Simulation summary

## Rh2CdHg3 (Cmmm)
SOGGA11 results
average volume per atom: 18.6 Å3/atom

## Ta₂WO₈ (Cm)
r2SCAN results
minimum optical phonon frequency ω_min at the Γ point (imaginary modes negative): -185.7 cm^-1
average high-frequency dielectric constant: 5.053
long-wavelength refractive index n∞ averaged over polarisation directions: 2.248

## CaZrIr (P4/nmm)
PBEsol results
minimum optical phonon frequency ω_min at the Γ point (imaginary modes negative): 80.30 cm^-1

## MgCdZnS₃ (Cm)
r2SCAN results
density ρ: 3.683 g/cm3
avg. NN distance rNN: 2.391 Å
cell length a: 13.23 Å
lattice constant b: 3.973 Å
cell length c: 5.657 Å
conventional unit cell angle β: 115.3 °

## FeRu₃Al₄ (P4/mmm), with the lattice vectors of FeNi₃Al₄
SCAN results
calculated bandgap energy: 0.00 eV

## CsGeTlCl₆ (P312)
r²SCAN+SOC results
calculated direct gap Eg,dir: 2.016 eV

## orthorhombic CrB
HSE06 results
formation enthalpy: -0.03 eV atom⁻¹
expt.: formation enthalpy = -75.3 kJ/mol (298.15 K)

## Ta5W (P-3m1), at 4 GPa
EAM (force field) results
average volume per atom: 17.3 Å3/atom

## Ca2VO3 (Immm), -0.8% uniaxial strain along [010]
r2SCAN results
max. Γ phonon freq. (computed cell): 513.1 cm^-1
maximum local spin moment: 2.334 μ_B
strain energy per atom: 0.678 meV per atom
uniaxial stress σ (positive in tension): -2.253 GPa

## ordered In₁.₅Al₀.₅Se₃ (Cm)
r²SCAN+D3(BJ) results
minimum optical phonon frequency ω_min at the Γ point (imaginary modes negative): -27.38 cm^-1

## Cd₃Mn₂SeTe₄ (I4̄m2), with the lattice vectors of Cd₃Zn₂SeTe₄
PBEsol+U results
maximum local spin moment: 4.577 μ_B

## BaYSe₂F (P4/mmm), biaxially strained by -1% in the (001) plane
HISS results
calculated direct gap Eg,dir: 3.119 eV

## Mn₃RuSn₈ (P422)
mBEEF results
remark: doubtful: it includes the strain energy of another functional's geometry
formation enthalpy: -0.07 eV atom⁻¹

## PbGe₃ (I4̄2d), with the lattice vectors of SnGe₃
PBEsol results
remark: without LO-TO splitting
ω_max(Γ): 280 cm^-1

## Ir₂Si₃ (P3̄m1)
LDA results
remark: without LO-TO splitting
ω_max(Γ): 360 cm^-1

## ZrTaWMo (Pm)
r²SCAN+rVV10 results
density of states N(E) averaged over approximately EF ± 0.2 eV: 0.965 states/eV per atom
Fermi-surface average of vF: 4.414 10⁵ m/s

## Na₂LiAgBe₄Sb₄ (C2/m)
LDA results
remark: doubtful: it includes the strain energy of another functional's geometry
formation enthalpy: -0.08 eV atom⁻¹

## ordered Ba₀.₅Sr₀.₅Sn₂As₂ (P2/m)
rVV10 results
remark: without LO-TO splitting
ω_max(Γ): 183 cm^-1

## LaPtZnAl₂ (I4mm)
WC results
density of states N(E) averaged over approximately EF ± 0.2 eV: 0.597 states/eV per atom

## MgAgCu2 (P4/mmm)
HISS results
density of states N(E) averaged over approximately EF ± 0.2 eV: 0.222 states/eV per atom
Fermi-surface average of vF: 14.16 10⁵ m/s

## HfPd2Te6 (R-3)
PBEsol results
average volume per atom: 26.1 Å3/atom

## CdHg4Se5 (I-4m2)
PBE0+SOC results
calculated bandgap energy: 0.50 eV

## NaBaAs (F4̄3m)
PBEsol+D3(BJ) results
remark: doubtful; without LO-TO splitting
ω_max(Γ): 156 cm^-1

## ordered Hf₀.₅Ti₀.₅Ag (P4mm)
RPA@r²SCAN results
formation enthalpy: -0.06 eV atom⁻¹